First-principles data

Within HSE06 on r²SCAN geometries, a Zn atom (bonded to 5 O; 3.70 Å from the defect) at interstitial H (charge +1; as a hydroxyl; nearest metals Zn at 2.2 Å, In at 2.5 Å, In at 2.6 Å, Ga at 2.6 Å and In at 2.7 Å) in amorphous InGaZnO4 (a-InGaZnO4) (remark: such values missed their lab check; a learned potential made the glass) is found to have a ⁶⁷Zn quadrupole coupling constant (C_Q) of -15.9 MHz.
Within DFT (r2SCAN), a Zn atom (bonded to 4 O; 2.51 Å from the defect) (the higher in coupling of 2 such) at interstitial H (charge -1; as a hydroxyl; nearest metals Zn at 2.5 Å, Zn at 2.5 Å, Zn at 2.6 Å, Zn at 2.6 Å and Zn at 3.1 Å) in amorphous gallium zinc oxide with an atomic Ga:Zn ratio of 1:5 (remark: such values missed their lab check; a learned potential made the glass; metals trap two of the electrons, and in HSE06 such forms are almost never as stable as charge +1; includes a lasting rearrangement of the glass; the sign means little, as η is near 1) is found to have a ⁶⁷Zn quadrupole coupling constant (C_Q) of 26.0 MHz and an asymmetry parameter η of the electric field gradient tensor of 0.90.
Within LAK on r²SCAN geometries, a Zn atom (bonded to 4 O at 1.90 to 2.13 Å) in amorphous indium zinc oxide with an atomic In:Zn ratio of 1:1 (quenched, defect-free, sample ID 3) (remark: such values missed their lab check; a learned potential made the glass) is found to have a ⁶⁷Zn quadrupole coupling constant (C_Q) of 24.7 MHz.
Within r²SCAN with semicore states, a Zn atom (bonded to 4 O at 1.92 to 2.03 Å) in amorphous multicomponent oxide with In, Ga and Zn cations in a mole ratio of 1:3:2 (quenched, defect-free, sample ID 2) (remark: such values missed their lab check; a learned potential made the glass) is found to have a ⁶⁷Zn quadrupole coupling constant (C_Q) of 24.6 MHz.
A Zn atom (bonded to 5 O; 3.57 Å from the defect) at an O vacancy (charge 0; the missing O was bonded to 2 Ga and 1 Zn; nearest metals Ga at 1.3 Å, Ga at 1.3 Å, Zn at 3.0 Å, Zn at 3.0 Å and Zn at 3.5 Å) in amorphous multicomponent oxide with In, Ga and Zn cations in a mole ratio of 1:3:6 was studied in HSE06 on r²SCAN geometries (remark: such values missed their lab check; a learned potential made the glass; includes a lasting rearrangement of the glass), where its ⁶⁷Zn quadrupole coupling constant (C_Q) equals -25.8 MHz.
A Zn atom (bonded to 4 O at 1.92 to 2.11 Å) in amorphous multicomponent oxide with In, Ga and Zn cations in a mole ratio of 2:1:1 (quenched, defect-free, sample ID 7) was studied in r²SCAN with semicore states (remark: such values missed their lab check; a learned potential made the glass), where its ⁶⁷Zn quadrupole coupling constant (C_Q) equals 22.8 MHz.
A Zn atom (bonded to 5 O; to 4 O without the defect; 3.82 Å from the defect) at an O vacancy (charge 0; the missing O was bonded to 1 In, 1 Ga and 2 Zn; nearest metals Zn at 1.7 Å, In at 1.7 Å, Ga at 2.0 Å, Zn at 2.4 Å and Zn at 3.5 Å) in amorphous multicomponent oxide with In, Ga and Zn cations in a mole ratio of 2:1:3 was studied in LAK on r²SCAN geometries (remark: such values missed their lab check; a learned potential made the glass; it may ionize in a larger cell; includes a lasting rearrangement of the glass), where its ⁶⁷Zn quadrupole coupling constant (C_Q) equals -22.3 MHz.
A Zn atom (bonded to 5 O; 3.66 Å from the defect) at an O vacancy holding one H (charge -1; as H on metal; the missing O was bonded to 4 Zn; nearest metals Zn at 1.8 Å, Zn at 1.9 Å, Zn at 2.4 Å, Zn at 2.6 Å and Zn at 3.2 Å) in amorphous In-Zn oxide (In:Zn = 1:5) was studied in LAK on r²SCAN geometries (remark: such values missed their lab check; a learned potential made the glass; it may ionize in a larger cell; metals trap two of the electrons, and in HSE06 such forms are almost never as stable as charge +1), where its ⁶⁷Zn quadrupole coupling constant (C_Q) equals -13.2 MHz.
A Zn atom (bonded to 5 O; 3.24 Å from the defect) at an O vacancy (charge +2; the missing O was bonded to 2 In and 2 Zn; nearest metals In at 2.1 Å, Zn at 2.6 Å, Zn at 2.6 Å, In at 2.7 Å and Zn at 3.2 Å) in amorphous indium zinc oxide with an atomic In:Zn ratio of 1:3 was studied in DFT (r2SCAN) (remark: such values missed their lab check; a learned potential made the glass; includes a lasting rearrangement of the glass), where its ⁶⁷Zn quadrupole coupling constant (C_Q) equals 23.5 MHz and its asymmetry parameter η of the electric field gradient tensor equals 0.23.
A Zn atom (bonded to 4 O; 3.32 Å from the defect) at an O vacancy (charge 0; the missing O was bonded to 3 In and 1 Zn; nearest metals Zn at 1.8 Å, In at 2.1 Å, In at 2.6 Å, In at 2.7 Å and Ga at 3.1 Å) in amorphous multicomponent oxide with In, Ga and Zn cations in a mole ratio of 4:2:3 was studied in HSE06 on r²SCAN geometries (remark: such values missed their lab check; a learned potential made the glass), where its ⁶⁷Zn quadrupole coupling constant (C_Q) equals -15.7 MHz.
A Zn atom (bonded to 4 O; 3.87 Å from the defect) at an O vacancy (charge +2; the missing O was bonded to 3 In and 2 Zn; nearest metals Zn at 2.2 Å, In at 2.4 Å, In at 2.4 Å, Zn at 2.4 Å and In at 2.6 Å) in amorphous In-Zn oxide (In:Zn = 1:2) was studied in LAK on r²SCAN geometries (remark: such values missed their lab check; a learned potential made the glass), where its ⁶⁷Zn quadrupole coupling constant (C_Q) equals 31.9 MHz.
Within LAK on r²SCAN geometries, a Zn atom (bonded to 4 O; to 5 O without the defect; 2.94 Å from the defect) at interstitial H (charge -1; as a hydroxyl; nearest metals Zn at 2.2 Å, In at 2.6 Å, Zn at 2.9 Å, In at 3.1 Å and In at 3.1 Å) in amorphous indium zinc oxide with an atomic In:Zn ratio of 2:1 (remark: such values missed their lab check; a learned potential made the glass; the structure isn't a minimum in HSE06; it may ionize in a larger cell; metals trap two of the electrons, and in HSE06 such forms are almost never as stable as charge +1; includes a lasting rearrangement of the glass) is found to have a ⁶⁷Zn quadrupole coupling constant (C_Q) of -13.9 MHz.